[r2SCAN+rVV10 on rev-vdW-DF2 geometries] β-Si3N4(0001) surface with 6.0 OH/nm² and 6.0 NH/nm², ordered monolayer of the silanetriol C18H40O3Si (O-H* + R-Si(OH)3 → O-Si(OH)2R* + H2O, R = octadecyl), 1-molecule cell, 2 molecules/nm² (remark: this kind of calculation missed its lab check; such changes were mostly too negative; the silanes aren't cross-linked): work function change upon coating (vacuum level shift, no band bending) = -1.41 eV
[r2SCAN+rVV10 on rev-vdW-DF2 geometries] clean Cu(100) single-crystal surface, ordered monolayer of the amine C4H11N (R-NH2 → RNH2*, R = butyl), 2-molecule cell, 4.51 molecules/nm² (remark: this kind of calculation missed its lab check; such changes were mostly too negative; not every molecule is bonded to the surface): overlayer-induced change in work function ΔW = -1.84 eV
[r2SCAN+rVV10 on rev-vdW-DF2 geometries] clean Mo(110) single-crystal surface, ordered monolayer of the carboxylic acid C7H6O2 (R-COOH → RCOO* + ½ H2, R = phenyl), 1-molecule cell, 3.58 molecules/nm² (remark: this kind of calculation missed its lab check; such changes were mostly too negative; a carboxylate has bent over, and binds through its carbon too): overlayer-induced change in work function ΔW = -0.85 eV
[rev-vdW-DF2] clean anatase TiO2(101) surface, ordered monolayer of the phosphonic acid C11H25O3P (R-PO(OH)2 → RPO3H* + H*, R = undecyl, H* on a surface anion), 2-molecule cell, 5.17 molecules/nm² (remark: this kind of calculation missed its lab check; such changes were mostly too negative; protons moved, so the layer isn't quite the equation's product): work function change upon coating (vacuum level shift, no band bending) = -1.45 eV
[BEEF-vdW on rev-vdW-DF2 geometries] clean Ru(0001) single-crystal surface, ordered monolayer of the phosphonic acid C12H27O3P (R-PO(OH)2 → RPO3* + H2, R = dodecyl), 1-molecule cell, 3.17 molecules/nm² (remark: this kind of calculation missed its lab check; such changes were mostly too negative): overlayer-induced change in work function ΔW = -0.77 eV
[rev-vdW-DF2] clean Co(0001) single-crystal surface, ordered monolayer of the carboxylic acid C5H10O2 (R-COOH → RCOO* + ½ H2, R = butyl), 1-molecule cell, 4.76 molecules/nm² (remark: this kind of calculation missed its lab check; such changes were mostly too negative): overlayer-induced change in work function ΔW = -1.63 eV
[r2SCAN+rVV10 on rev-vdW-DF2 geometries] bare Cu2O(111), ordered monolayer of the carboxylic acid C12H22O2 (R-COOH → RCOO* + H*, R = undec-10-enyl, H* on a surface anion), 3.23 molecules per nm², 1 per cell (remark: this kind of calculation missed its lab check; such changes were mostly too negative; a non-stoichiometric surface may be more stable; protons moved, so the layer isn't quite the equation's product; includes a rearrangement of the surface): work function change upon coating (vacuum level shift, no band bending) = -1.14 eV
[BEEF-vdW on rev-vdW-DF2 geometries] bare m-HfO2(-111) surface, ordered monolayer of the carboxylic acid C7H6O2 (R-COOH → RCOO* + H*, R = phenyl, H* on a surface anion), 1-molecule cell, 2.29 molecules/nm² (remark: this kind of calculation missed its lab check; such changes were mostly too negative): work function change upon coating (vacuum level shift, no band bending) = -1.79 eV
[BEEF-vdW on rev-vdW-DF2 geometries] bare Ag(111), ordered monolayer of the thiol C10H5F17S (R-SH → RS* + ½ H2, R = 1H,1H,2H,2H-perfluorodecyl), 3.47 molecules per nm², 1 per cell (remark: this kind of calculation missed its lab check; without the metal adatoms that real thiolates bind; such changes were mostly too negative): overlayer-induced change in work function ΔW = 1.23 eV
[rev-vdW-DF2] clean W(110) single-crystal surface, ordered monolayer of the phosphonic acid C11H25O4P (R-PO(OH)2 → RPO3H* + ½ H2, R = 11-hydroxyundecyl), 1-molecule cell, 3.54 molecules/nm² (remark: this kind of calculation missed its lab check; such changes were mostly too negative): overlayer-induced change in work function ΔW = -1.93 eV
[optB88-vdW on rev-vdW-DF2 geometries] bare m-WO3(001) surface, ordered monolayer of the carboxylic acid C13H26O2 (R-COOH → RCOO* + H*, R = dodecyl, H* on a surface anion), 2-molecule cell, 3.69 molecules/nm² (remark: this kind of calculation missed its lab check; such changes were mostly too negative; protons moved, so the layer isn't quite the equation's product): work function change upon coating (vacuum level shift, no band bending) = -1.92 eV
[BEEF-vdW on rev-vdW-DF2 geometries] bare (0001) surface of α-Al2O3, ordered monolayer of the carboxylic acid C19H38O2 (R-COOH → RCOO* + H*, R = octadecyl, H* on a surface anion), 1-molecule cell, 5.11 molecules/nm² (remark: this kind of calculation missed its lab check; such changes were mostly too negative): work function change upon coating (vacuum level shift, no band bending) = -0.33 eV
[rev-vdW-DF2] α-quartz SiO2(0001) slab with a geminal hydroxyl coverage of 9.7 OH/nm², ordered monolayer of the silanetriol C12H12O3Si (O-H* + R-Si(OH)3 → O-Si(OH)2R* + H2O, R = biphenyl-4-yl), 2-molecule cell, 4.87 molecules/nm² (remark: this kind of calculation missed its lab check; such changes were mostly too negative; the silanes aren't cross-linked; includes a rearrangement of the surface): work function change upon coating (vacuum level shift, no band bending) = -1.69 eV
[r2SCAN+rVV10 on rev-vdW-DF2 geometries] dimerized Si(100)-(2×1) with each dimer atom's dangling bond saturated by one H, ordered monolayer of the alkyne C6H10 (Si-H* + R-C≡CH → Si-CH=CHR*, R = butyl), 2-molecule cell, 3.38 molecules/nm² (remark: this kind of calculation missed its lab check; such changes were mostly too negative): work function change upon coating (vacuum level shift, no band bending) = -0.91 eV
[optB88-vdW on rev-vdW-DF2 geometries] clean Pt(111) single-crystal surface, ordered monolayer of the thiol C18H38S (R-SH → RS* + ½ H2, R = octadecyl), 1-molecule cell, 5 molecules/nm² (remark: this kind of calculation missed its lab check; such changes were mostly too negative; noisy by about 0.05 eV): overlayer-induced change in work function ΔW = -2.42 eV